First-principles data

HfO<sub>2</sub> (Pca2<sub>1</sub>, no. 29), Sc<sub>Hf</sub>–Zr<sub>Hf</sub> pair
functional: HSE06
binding energy of the complex for Fermi energy at mid-gap (positive = bound): 0.02 eV
binding energy of the complex for Fermi energy at the conduction band edge (positive = bound): -0.40 eV
binding energy of the complex for neutral defects (positive = bound): 0.01 eV